{"compound": "AgAsF4", "space_group": "P4/mmm, tetragonal", "method": "HSE06", "onset of strong absorption (10 per μm) [eV]": 5.644, "reflectance at 589 nm [%]": 8.111, "refractive index at 589 nm": 1.796, "extinction coefficient at 589 nm": 0.000, "refractive index at 193 nm": 2.500, "extinction coefficient at 193 nm": 0.944}
{"compound": "Cd5MgSTe5", "space_group": "Pmm2, orthorhombic", "method": "PBEsol", "onset of strong absorption (10 per μm) [eV]": 2.269, "reflectance at 589 nm [%]": 28.08, "refractive index at 589 nm": 3.213, "extinction coefficient at 589 nm": 0.345, "refractive index at 193 nm": 1.350, "extinction coefficient at 193 nm": 2.227}
{"compound": "ordered Sr0.5Ca0.5ZnCl4", "space_group": "I-4, tetragonal", "method": "TASK", "onset of strong absorption (10 per μm) [eV]": 6.895, "reflectance at 589 nm [%]": 6.568, "refractive index at 589 nm": 1.689, "extinction coefficient at 589 nm": 0.000, "refractive index at 193 nm": 2.013, "extinction coefficient at 193 nm": 0.001}
{"compound": "AgVO3", "space_group": "R-3, rhombohedral", "method": "r2SCAN", "onset of strong absorption (10 per μm) [eV]": 1.948, "reflectance at 589 nm [%]": 38.03, "refractive index at 589 nm": 3.912, "extinction coefficient at 589 nm": 1.061, "refractive index at 193 nm": 2.023, "extinction coefficient at 193 nm": 1.149}
{"compound": "ordered FrNa0.5Li0.5Se", "space_group": "P-4m2, tetragonal", "system": "+1.5% uniaxial strain parallel to [100]", "method": "r2SCAN", "onset of strong absorption (10 per μm) [eV]": 3.534, "reflectance at 589 nm [%]": 14.61, "refractive index at 589 nm": 2.237, "extinction coefficient at 589 nm": 0.000, "refractive index at 193 nm": 1.581, "extinction coefficient at 193 nm": 1.267}
{"compound": "ordered Cs2SnCl2I0.5Br1.5", "space_group": "Amm2, orthorhombic", "method": "MGGAC", "remark": "doubtful: the k-mesh, or the interpolation on it, may be too coarse", "onset of strong absorption (10 per μm) [eV]": 2.197, "reflectance at 589 nm [%]": 16.82, "refractive index at 589 nm": 2.352, "extinction coefficient at 589 nm": 0.271}
{"compound": "Ca3As2", "space_group": "P63/mmc, hexagonal", "method": "evGW@r2SCAN", "onset of strong absorption (10 per μm) [eV]": 3.630, "reflectance at 589 nm [%]": 17.33, "refractive index at 589 nm": 2.426, "extinction coefficient at 589 nm": 0.000, "refractive index at 193 nm": 1.852, "extinction coefficient at 193 nm": 1.717}
{"compound": "ordered Cd0.5Hg0.5GeP1.5As0.5", "space_group": "P1, triclinic", "method": "r2SCAN+rVV10", "onset of strong absorption (10 per μm) [eV]": 1.698, "reflectance at 589 nm [%]": 43.36, "refractive index at 589 nm": 4.258, "extinction coefficient at 589 nm": 1.558, "refractive index at 193 nm": 1.454, "extinction coefficient at 193 nm": 2.354}